With r²SCAN ΔSCF, we obtain for Cl on S's site next to a vacancy of S in 2H-WS2 in P63/mmc (2H polytype, at the measured lattice, charge +1, atom: S with 3 W at 2.39 to 2.41 Å, 3.1 Å from the defect) (remark: such values missed their lab check, which had only other elements) a core-level S 2p binding-energy shift (relative to the perfect crystal) of 0.53 eV, an initial-state part of the S 2p shift (relative to the perfect crystal) of 0.56 eV and a final-state (screening) part of the S 2p shift (relative to the perfect crystal) of -0.03 eV.